PBEsol ΔSCF on r2SCAN+rVV10 geometries run on SiO2(101) (α-cristobalite, OSiMe3: 2.4 nm⁻², OH: 2.4 nm⁻²), C atom (in a molecule with no bond to the surface; bonded to 3 H and O; one of 3 alike) of intact adsorbed Si(nPr)(OMe)3, θ = 0.61 nm⁻² (remark: its lab check passed, but had no case like this; one of several forms of this termination) finished: C 1s binding energy (referenced to the vacuum level of the adsorbate-free surface, calibrated to one measured line) = 291.11 eV
r2SCAN ΔSCF on r2SCAN+rVV10 geometries run on bare monoclinic HfO2(-111), C atom (bonded to 3 H and C; 3.8 Å above the adsorbate-free surface's top heavy atom; one of 2 alike) of intact adsorbed SiH3(NiPr2), coverage 0.76 per nm² (remark: its lab check passed, but had no case like this; at best metastable, as a reacted form is lower) finished: C 1s binding energy (referenced to the vacuum level of the adsorbate-free surface, calibrated to one measured line) = 289.70 eV
r2SCAN ΔSCF on r2SCAN+rVV10 geometries run on bare β-Si3N4(0001), C atom (bonded to 3 H and Pt; C-Pt 2.03 Å; one of 2 alike) of intact adsorbed Pt(MeCp)Me3, coverage 0.67 per nm² (remark: its lab check passed, but had no case like this; the surface is metastable, as it has a lower form; partly dissociated, with a bond stretched by over 18%; at best metastable, as a reacted form is lower) finished: C 1s binding energy (referenced to the vacuum level of the adsorbate-free surface, calibrated to one measured line) = 289.34 eV
r2SCAN ΔSCF on r2SCAN+rVV10 geometries run on hydroxylated α-Al2O3(0001) termination with 15.3 μ-OH/nm², C atom (in C6H14AlO2; bonded to 3 H and C; one of 4 alike) of the adsorbed product of the step O-H* + Al(OiPr)3 → O-Al(OiPr)2* + iPrOH, θ = 0.73 nm⁻² (remark: its lab check passed, but had no case like this; the product may have lower forms) finished: C 1s binding energy (referenced to the vacuum level of the adsorbate-free surface, calibrated to one measured line) = 288.80 eV